{"formula": "RhCl adsorbed on Si-terminated MnP-type RhSi(011) (axes b < a < c) precovered with 15.2 Si per nm²", "case": "1.58 nm² cell", "xc": "rev-vdW-DF2", "remark": "the surface itself rearranges", "shortest bond from adsorbate Rh to surface Si [Å]": 2.33, "shortest bond from adsorbate Cl to surface Si [Å]": 2.17, "Rh-Cl bond length within the adsorbate [Å]": 2.80}